Computed values

| Formula | Symmetry | Functional | Formation energy per atom [eV per atom] |
|---|---|---|---|
| BaMg | Pm-3m | r2SCAN | -0.05 |
| Nb3SeI6Br | P3m1 | r2SCAN+rVV10 | -0.78 |
| SrIrAl2 | R3m | r2SCAN | -0.68 |
| VPd9Sn2 | P4/mmm | r2SCAN | -0.42 |
| Mg2Pd3Zn3 | Pmmm | r2SCAN | -0.51 |
| Y4NiSb | P21/m | r2SCAN | -0.56 |
| La3Pt7Au2 | R-3m | r2SCAN | -0.97 |
| Tl9AmSe6 | I4/m | r2SCAN+rVV10 | -0.64 |
| Ti2WPd | P4/mmm | r2SCAN | -0.29 |
| C21H23NO5S | P1 | r2SCAN+rVV10 | -0.19 |
| Ru(TeO3)2 | P21/c | r2SCAN | -1.06 |
| TaNbAl2 | P4/mmm | r2SCAN | -0.31 |
| Hf4PdAl | I422 | r2SCAN | -0.36 |
| Ba8Y4Cu12O27 | C2/m | r2SCAN | -2.07 |
| AgTaO3 | Pnma | r2SCAN | -2.23 |
| Ca4BiAsBr2 | P2/m | r2SCAN+rVV10 | -1.62 |
| Zn2GaTe4 | I-42m | r2SCAN+rVV10 | -0.36 |
| VOF3 (vanadium oxytrifluoride) | Pca21 | r2SCAN+rVV10 | -2.84 |
| Zr2AgAl2 | P4/mbm | r2SCAN | -0.40 |
| Fe2MnAl | I4mm | r2SCAN | -0.10 |
| Cs3UCl7 | Cm | r2SCAN+U | -2.23 |
| Y2Rh4Ge3 | Cmce | r2SCAN | -0.90 |
| Li2BiIrO6 | R3 | r2SCAN | -1.28 |
| phenakite-type LiZnAsO4 | - | r2SCAN | -1.77 |
| MgAlCrS4 | Imma | r2SCAN | -1.29 |
| Sr3Zn2Bi4 | C2/m | r2SCAN+rVV10 | -0.64 |
| CaCu2Al | R-3m | r2SCAN | -0.28 |
| NaAcCoO4 | P21/m | r2SCAN+U | -2.07 |
| Ca2CoNi3As4 | P-4m2 | r2SCAN | -0.68 |
| NaLiMnCl4 | Imma | r2SCAN+U | -1.88 |
| FePdO4 | I41md | r2SCAN+U | -0.89 |
| WNi4P16 | C2/c | r2SCAN | -0.31 |